First-principles data

compound	system	method	remark	ΔE of ligand uptake [eV]
HfF4(-111) slab	reaction Hf(C2H5)2* + F* + C2H6(g) → Hf(C2H5)3* + HF(g) at a top Hf atom (originally bonded to 6 F), 1.78 nm² supercell	ωB97M-V//r2SCAN+rVV10	not checked against measurements	3.22
fluorine-terminated m-ZrO2(-111) with a F surface density of 18.0 nm⁻²	reaction Zr* + CO(g) → Zr(CO)* at a top Zr atom (originally bonded to 6 F; already out on the surface, 6.4 Å from its lattice site), 1.33 nm² cell of a rebuilt version of the surface	r2SCAN+rVV10	not checked against measurements; a state may be metastable; the surface has many rebuilt forms, and lower ones may exist; the surface is metastable, as it has a lower form	-0.58